DFT results

Q: What does PBEsol+U give for the CrInScF₆ (100) surface [C2] (8.7 Å thick)?
A: The maximum site-projected spin moment is 3.793 Bohr magnetons.

Q: What does TM give for SnNiMn [P6₃/mmc]?
A: The electronic density of states near the Fermi level (within about 0.2 eV) is 0.667 states/eV per atom, the spin polarization near EF is -49.42 % and the maximum site-projected spin moment is 3.493 Bohr magnetons.

Task: estimate the HSE06 result for BaSrAl2Nb2O10 [C2].
Answer: mean atomic volume 13.6 Å³/atom

Task: estimate the HSE06 result for a Ga atom occupying an Al lattice site (Ga_Al) (site 1 of 2) in Al₃ZnNi₄ [P4/mmm] (substituted fraction x = 1/12).
Answer: electronic density of states near the Fermi level (within about 0.4 eV) 0.318 states/eV per atom

Q: What does r2SCAN give for CoFe₅Mn₂ [P3m1] (remark: without LO-TO splitting)?
A: The maximum zone-center phonon frequency (no LO-TO splitting) is 321 cm^-1.

Q: What does PBEsol give for the neutral H interstitial (Hᵢ) in Cu₃AgPt [I4mm] (supercell size: 25 atoms) (remark: doubtful)?
A: The electronic density of states near the Fermi level (within about 0.4 eV) is 0.374 states/eV per atom.

Task: estimate the MS1 result for the HgTlCl₃ (001) surface [Pnma] (13.9 Å thick).
Answer: VBM depth below vacuum 6.47 eV

Q: What does SevenNet-l3i5 (machine-learned potential) give for AgAu₄ [C2/m] (remark: doubtful)?
A: The heat of formation is -0.03 eV atom⁻¹.

Task: estimate the LDA result for a neutral Si vacancy (V_Si) in Ag₂SrSi₂ [I4/mmm] (25-atom cell, chemical potentials of the pure elements) (remark: doubtful: it includes the strain energy of another functional's geometry).
Answer: ΔEf 1.89 eV

Q: What does r2SCAN give for a H atom occupying an O lattice site (H_O) (site 2 of 4) in TiYSi₂O₇ [C2] (doped with 4.76% hydrogen)?
A: The lattice constant a is 6.648 Å, the length of lattice vector b is 8.630 Å, the lattice parameter c is 4.676 Å, the average nearest-neighbor distance at the doped site is 1.523 Å and the relative change in mean atomic volume is 1.212 %.

Task: estimate the PBEsol result for a Ga atom occupying a Mg lattice site (Ga_Mg) in Hg₂MgTe₃ [Imm2] (substituted fraction x = 1/5) (remark: doubtful).
Answer: energy of substitution 1.32 eV

Q: What does r2SCAN+D3(BJ)-ATM give for an Au atom occupying a Ge lattice site (Au_Ge) (4-fold site) in titanite-type CaGe₂O₅ [C2/c] (substituted fraction x = 1/8)?
A: The M_tot per cell is 1 Bohr magnetons and the maximum site-projected spin moment is 0.240 Bohr magnetons.